Simulation summary

Compound; Space group; Case; Theory; Remark; Result
vacuum-separated Hf₀.₅Zr₀.₅O₂ (111) slab containing 5 cation planes and constructed from the non-centrosymmetric orthorhombic structure (space group Pca2_1); -; polar axis along c, alternating Hf and Zr planes, 1 H₂O adsorbed on each surface and 1 H⁺ transferred from the positive to the negative surface per 45 Å² cell; r2SCAN+rVV10; not checked against measurements; "surface excess stress parallel to the cell edge of length 7.14 Å (positive values indicate tension) 4.42 N/m; surface stress perpendicular to the 7.14 Å cell edge (tensile positive) 2.57 N/m; shear surface stress along the 7.14 Å cell edge (absolute value) 0.15 N/m"
gas-phase dissociative ionization e⁻ + Mo(NtBu)Me → Mo(NtBu) + CH3⁺ + 2 e⁻; -; -; B2GP-PLYP-D3(BJ)//ωB97X-D3(BJ); "not checked against measurements; a ground state's spin is unsure; spin-contaminated"; thermodynamic threshold energy at 0 K 12.60 eV
gaseous Ta(NtBu)H3; -; name: (tert-butylimido)trihydridotantalum; B2GP-PLYP-D3(BJ)//ωB97X-D3(BJ); not checked against measurements; "vertical ionization energy 9.82 eV; IP_ad (cation rearranges during geometry optimization) 8.26 eV; E(neutral) − E(anion) with both at the neutral equilibrium geometry 0.33 eV; EA_adiab 0.60 eV; negative-ion vertical detachment energy 0.93 eV"
gas-phase dissociative electron attachment e⁻ + Hf(NMe2)(OH)2 → Hf(NMe2)(OH) + OH⁻; -; -; B2GP-PLYP-D3(BJ)//ωB97X-D3(BJ); not checked against measurements; thermodynamic threshold energy at 0 K 3.74 eV
inverse spinel zinc orthostannate; P4₁22, #91; substitutional P impurity at the Zn site, Wyckoff position 4c, coordinated by 4 O at an average distance of 1.99 Å; HSE06 hybrid DFT; this charge state isn't settled; "shortest P–O separation, defect charge +3 1.55 Å; Δr(P) from the lattice site, q = +3 0.02 Å"
the gas-phase dissociative electron attachment e⁻ + Zn(OH)(dmap) → Zn(OH) + dmap⁻; -; dmap: 1-dimethylamino-2-propoxo; B2GP-PLYP-D3(BJ)//ωB97X-D3(BJ); not checked against measurements; thermodynamic threshold energy at 0 K 2.50 eV
native cobalt oxide, modelled as wurtzite CoO(0001) with 5.7 bridging OH/nm²; -; "tetrakis(dimethylamido)hafnium adsorbed on a full inhibitor layer of acetylacetone (enol) (bound by Hacac + OH* → C5H7O2* + H2O; 2.8 per nm²), 1.40 nm² of surface per supercell"; r2SCAN+rVV10; not checked against measurements; energy of molecular adsorption, with negative values meaning bound -0.76 eV
a-Al₂O₃ substrate with 7.2 OH per nm² after the Ru(DMBD)(CO)₃ precursor has reacted to give surface-bound Ru(DMBD)(CO)₂ and free CO; -; H2 adsorbed, 1.11 nm² of surface per supercell; r2SCAN+rVV10; "not checked against measurements; one patch of a glass that a learned potential made; the slab has a lower form"; energy of molecular adsorption, with negative values meaning bound -0.10 eV
freestanding 2H-phase WS₂ monolayer with one S atom replaced by C under 2% in-plane biaxial tension; -; -; HSE06 hybrid DFT; such sites, shapes and spins missed their lab check; "total spin magnetization for charge state 0 0.0 μ_B; distance from C to the nearest W atom, charge state q = 0 2.03 Å; q_Bader(C), charge state 0 -1.03 e; total spin magnetization for charge state -1 1 μ_B; distance from C to the nearest W atom, charge state q = -1 2.06 Å; q_Bader(C), charge state -1 -1.09 e"
bixbyite indium oxide; -; vacancy on the In sublattice, charge +2, spin 3/2, on the In site with 6 O at a mean 2.19 Å, about C2 symmetry, nucleus: In with 6 O at 2.10 to 2.27 Å, 2.27 Å from the atom with the most spin, mean of 2 alike; r2SCAN on HSE06 geometries; "a lower, rearranged state exists; the state is in doubt; the ground state is unsure; the isotropic part lacks core polarization"; "isotropic part of the ¹¹⁵In hyperfine interaction -42.5 MHz; anisotropic ¹¹⁵In hyperfine interaction constant b (A∥ = a + 2b) -0.52 MHz"
monoclinic HfO₂, space group P21/c; -; relaxed lattice, no epitaxial constraint; r2SCAN+rVV10; -; "mean Born dynamical charge of Hf 5.14 e; mean Born dynamical charge of O -2.57 e"
Au cluster with 4 atoms on Pt(111); -; most stable isomer not lying flat on the surface; r2SCAN+rVV10; the program warned about an electronic state; "minimum Au–Au distance within the cluster 2.67 Å; min. distance to a surface platinum atom 2.63 Å; total Bader charge of the cluster 0.05 e; net Hirshfeld spin moment of the cluster 0.0 μ_B; binding energy of the cluster to the surface, relative to the free cluster in the same frozen geometry (positive if bound) 8.29 eV"
stepped (0001) surface of 4H-SiC (bilayer step height), all other surface sites capped by H; -; reaction SiH2(g) + CH3* → CH2(SiH3)* (insertion in a surface bond) at a surface C atom at a step's edge, with an H-terminated C neighbour, 2.62 nm² supercell; rev-vdW-DF2//r2SCAN+rVV10; "not checked against measurements; a structure isn't fully relaxed"; "adsorption energy before reaction (negative if bound) -0.73 eV; reaction energy with the separated reactants as the zero of energy, to the product -2.22 eV"
second transition state in the aqueous oxidation of the Si-Si bond of SiH2(OH)-SiH2CH3 (a cluster model of carbon-doped silicon) by H2O2; -; "3 further explicit waters, etchant at 1 mol/L, multistep oxidation; at this point: Si-O forms, Si-Si breaks, O-O breaks and H transfer"; B3LYP-D4/C-PCM; -; "length of the Si–Si bond to the leaving group 2.417 Å; magnitude of the imaginary vibrational frequency 468 cm-1"
NO/NiSi(111), Ni/Si-terminated surface; -; slab area 1.16 × 10⁻¹⁴ cm² per cell; optB88-vdW//rev-vdW-DF2; "not checked against measurements; the surface itself rearranges"; "average adsorption energy per adsorbate at a coverage of 3.5 nm⁻² (negative if bound) -2.84 eV; average adsorption energy per adsorbate at a coverage of 4.3 nm⁻² (negative if bound) -2.79 eV; average adsorption energy per adsorbate at a coverage of 5.2 nm⁻² (negative if bound) -2.59 eV; average adsorption energy per adsorbate at a coverage of 6.9 nm⁻² (negative if bound) -2.32 eV; average adsorption energy per adsorbate at a coverage of 8.6 nm⁻² (negative if bound) -2.05 eV"
gas-phase reaction MoCl3(OH)2 → MoCl2(OH)2 + Cl; -; -; CCSD(T)//PBE0-D3(BJ); -; DH_298 (bond dissociation enthalpy) 236.1 kJ/mol